DFT results

We ran r²SCAN on Co5Fe4Mn (P4/m, tetragonal) and found that its theoretical energy gap is 0.0 eV.

When Co5Si2 (C2/m, monoclinic) is calculated with r²SCAN, the heat of formation is -0.2 eV atom⁻¹.

When BaGeMgO4 (I-4, tetragonal) is calculated with r²SCAN, the ρ is 4.33 g/cm^3, the decomposition energy ΔE_d (compound minus competing phases) is 85 meV per atom and the energy of cohesion is 5.28 eV atom⁻¹.

When Co3CuSe5Sn (P-4m2, tetragonal) is calculated with r²SCAN, the maximum magnetic moment on an individual atom is 2.26 Bohr magnetons, the μ_0M is 0.00 T, the unsigned degree of spin polarisation at E_F is 0.0 % and the magnetic energy difference ΔE = E_other − E_FM (lowest-energy other order) is -148 meV per magnetic atom.

When cubic O3SrTc (kelvin: 600) is calculated with PBEsol+DMFT on the frontier bands at 600 K, paramagnetic, the band gap in the paramagnetic state (frontier-band DMFT) is 1.6 eV, the persistent local magnetic moment along one axis in the paramagnetic state (frontier-band DMFT) is 2.9 Bohr magnetons and the single-axis instantaneous local moment (frontier-band DMFT) is 2.9 Bohr magnetons.

When RbSrAs (P4/nmm) is calculated with r²SCAN, the misfit strain for the best symmetry-preserving match to Si(001) is 0.2 %, the minimum matching area on Si(001) within 2% lattice mismatch is 30 Å² and the lattice mismatch strain with Si(001) at the best simple match is 0.2 %.

When AsMn2P (Pmmn, orthorhombic) is calculated with r²SCAN, the heat of formation is -0.5 eV atom⁻¹.

We ran r²SCAN on O3Sr2Zn (P42/mcm, tetragonal) and found that its net magnetization is 0.0 μ_B/atom.